First-principles data

At the LAK on r2SCAN geometries level, an O atom (bonded to 2 In, 1 Ga and 1 Zn; 3.16 Å from the defect) at an O vacancy holding two H (charge 0; as two H on metals; the missing O was bonded to 1 Ga and 3 Zn; nearest metals Zn at 1.7 Å, Zn at 1.9 Å, Zn at 2.5 Å, Ga at 3.1 Å and In at 3.4 Å) in amorphous InGaZnO4 (a-InGaZnO4) (remark: such values missed their lab check; a learned potential made the glass) shows a ¹⁷O quadrupole coupling C_Q (eQV_zz/h) of 2.67 MHz.